First-principles data

| Crystal | Space group | System | Functional | Remark | Highest zone-center phonon frequency [cm-1] |
|---|---|---|---|---|---|
| MgRh<sub>2</sub>Al | #123 | - | GGA-PBEsol | without LO-TO splitting | 365 |
| PbZn<sub>3</sub>Se<sub>2</sub>STe | #8 | cell parameters taken from CdZn<sub>3</sub>Se<sub>2</sub>STe | GGA-PBEsol | doubtful: this method may have relaxed the cell to another structure than the given one; without LO-TO splitting | 271 |